| formula | case | theory | remark | result |
|---|---|---|---|---|
| Sn_Ru defect 2.2 Å beneath the CsCl-type RuSi(110) surface with mixed Ru/Si termination | - | rev-vdW-DF2 | metastable, as a structure with a displaced host atom lies over 1 eV lower | Sn height above the topmost atoms of the clean surface -1.97 angstrom; shift of Sn from its lattice site 0.23 angstrom; minimum Sn–Ru interatomic distance 2.68 angstrom; minimum Sn–Si interatomic distance 2.69 angstrom; Bader charge of the tin atom 0.49 e; maximal displacement magnitude among host atoms 0.55 angstrom |
| Al-terminated Al₃Ti(110) surface with one Al atom at 5.4 Å depth replaced by Sn | - | rev-vdW-DF2 | - | Sn height above the topmost atoms of the clean surface -5.31 angstrom; shift of Sn from its lattice site 0.05 angstrom; minimum Sn–Al interatomic distance 2.77 angstrom; minimum Sn–Ti interatomic distance 2.87 angstrom; Bader charge of the tin atom -1.33 e; maximal displacement magnitude among host atoms 0.13 angstrom |
| Sn in place of one W atom 2.2 Å below the W(110) surface | - | rev-vdW-DF2 | - | Sn height above the topmost atoms of the clean surface -2.14 angstrom; shift of Sn from its lattice site 0.03 angstrom; minimum Sn–W interatomic distance 2.80 angstrom; Bader charge of the tin atom 0.05 e; maximal displacement magnitude among host atoms 0.14 angstrom |
| tetragonal WSi₂(112) slab with one atom of its terminating Si plane replaced by Sn | - | rev-vdW-DF2 | - | Sn height above the topmost atoms of the clean surface 0.67 angstrom; shift of Sn from its lattice site 0.67 angstrom; minimum Sn–Si interatomic distance 2.87 angstrom; minimum Sn–W interatomic distance 2.91 angstrom; Bader charge of the tin atom 0.30 e; maximal displacement magnitude among host atoms 0.10 angstrom |
| single Sn-for-Ni substitution (site depth 4.4 Å) in Ni-terminated δ-Ni₂Si(100) | lattice parameters b < a < c | rev-vdW-DF2 | - | Sn height above the topmost atoms of the clean surface -4.23 angstrom; shift of Sn from its lattice site 0.19 angstrom; minimum Sn–Ni interatomic distance 2.55 angstrom; minimum Sn–Si interatomic distance 2.63 angstrom; Bader charge of the tin atom 0.53 e; maximal displacement magnitude among host atoms 0.55 angstrom |
| stepped Rh(211) with one Rh atom at a depth of 4.5 Å replaced by Sn | - | rev-vdW-DF2 | - | Sn height above the topmost atoms of the clean surface -4.52 angstrom; shift of Sn from its lattice site 0.03 angstrom; minimum Sn–Rh interatomic distance 2.72 angstrom; Bader charge of the tin atom 0.84 e; maximal displacement magnitude among host atoms 0.09 angstrom |
| one tin atom incorporated on the tantalum sublattice of TaSi₂ at 1.2 Å below the silicon-terminated (101̄2) face | relaxed Sn position: off-site | rev-vdW-DF2 | - | Sn height above the topmost atoms of the clean surface 0.03 angstrom; shift of Sn from its lattice site 1.34 angstrom; minimum Sn–Si interatomic distance 2.83 angstrom; minimum Sn–Ta interatomic distance 3.23 angstrom; Bader charge of the tin atom 0.29 e; maximal displacement magnitude among host atoms 0.93 angstrom |
| Sn substituting for one Mo atom at a depth of 3.0 Å in Mo(100) | - | rev-vdW-DF2 | - | Sn height above the topmost atoms of the clean surface -3.04 angstrom; shift of Sn from its lattice site 0.01 angstrom; minimum Sn–Mo interatomic distance 2.78 angstrom; Bader charge of the tin atom -0.09 e; maximal displacement magnitude among host atoms 0.13 angstrom |